Simulation summary

amorphous InGaZnO4 of low density (5.24 g/cm³), Zn atom (bonded to 5 O; 2.49 Å from the defect) at interstitial H (charge +1; as a hydroxyl; nearest metals Ga at 2.4 Å, Zn at 2.5 Å, In at 2.9 Å, Zn at 2.9 Å and Zn at 3.0 Å) by r2SCAN (remark: not checked against measurements; a learned potential made the glass; includes a lasting rearrangement of the glass; without the cell's charged background, about 0.2 eV higher per unit of positive charge; with the core hole its sign may differ) -> Zn 1s binding energy shift in the initial-state approximation, relative to the Zn mean in the pristine film 0.48 eV, change in the atom's initial-state Zn 1s binding energy on introducing the defect 0.10 eV
alpha-quartz SiO₂ (#154), platinum atom occupying a silicon lattice site, total spin moment of 1 μB in the -1 charge state and 0 μB in the -2 charge state, with a metastable structure in the -2 charge state by r2SCAN (remark: such barriers missed their lab check, and real ones can be far lower) -> classical thermal barrier for electron capture from the 1D configuration-coordinate model, starting charge state -1 0.17 eV, Marcus barrier for electron capture in charge state -1 0.18 eV
Ti(NMe2)4 adsorbed on β-Si3N4(0001) with 6.0 NH2 and 6.0 NH per nm², molecular adsorbate, areal density 0.67 nm⁻² by r²SCAN+rVV10 -> closest H···N hydrogen-bonding contact, surface N-H as donor 2.29 angstrom, largest Ti-N bond length change, adsorbed minus free molecule 0.018 angstrom
a-Al₂O₃ functionalized with OH at 7.2 groups/nm², surface O atom (bonded to H and 2 Al; donating an H bond to O; 2.5 Å below the adsorbate-free surface's top heavy atom) beside intact adsorbed BH3, adsorbed at a surface density of 0.90 × 10¹⁴ per cm² by r²SCAN+rVV10 (remark: one small patch, and a learned potential made the glass; the surface is metastable, as it has a lower form; a bond of the surface opens) -> interatomic distance between bonded O and H atoms 1.01 angstrom, length of the shortest oxygen–aluminum bond 1.79 angstrom, max. O-Al bond distance 1.80 angstrom, length of the hydrogen bond donated to oxygen, measured between H and the acceptor 1.64 angstrom
initially bare m-ZrO₂(1̄11) after adsorption of 0.8 HF/nm², surface unit cell of 1.33 nm² by r²SCAN+rVV10 (remark: from a provisional projection) -> back-bond strength as mean ICOHP before modification, O–Zr bonds that stay intact at surface O bonding to 1 added H -6.47 eV, post-modification mean ICOHP of surviving back bonds to Zr at surface O bonded to 1 added H -3.70 eV
amorphous ZrF₄, reaction Zr* + 4 F* + 2 Al(CH3)3(g) → Zr vacancy + ZrF2(CH3)2(g) + 2 AlF(CH3)2(g) at a top Zr atom (originally bonded to 6 F), surface unit cell of 1.39 nm² by rev-vdW-DF2//r²SCAN+rVV10 (remark: r2SCAN+rVV10 missed its lab check on which materials etch; one site of one small amorphous model) -> overall reaction energy per removed atom 2.96 eV
H-covered Si(001)-2×1, band of the rock of SiH2 bonded to two Si (the higher in wavenumber of 2 such; one mode per cell) at the reacting site before the step H* + H* → H2(g) (with both atoms from the first of two neighbouring top atoms that aren't dimerised (SiH-H and SiH-H); each site atom also has an outer H), 2.4 nm² cell by PBEsol (remark: less sure, as it couples to atoms that were held) -> ν̃_harm 391 cm-1
HfO₂(1̄11) (monoclinic, clean surface), Si atom (bonded to 3 C and Cl) of intact adsorbed SiMe3Cl, adsorbed at a surface density of 0.76 × 10¹⁴ per cm² by r²SCAN+rVV10 (remark: at best metastable, as a reacted form is lower) -> length of the shortest silicon–carbon bond 1.85 angstrom, max. Si-C bond distance 1.86 angstrom, interatomic distance between bonded Si and Cl atoms 2.13 angstrom, vertical position with respect to the top non-H surface atom prior to adsorption 2.8 angstrom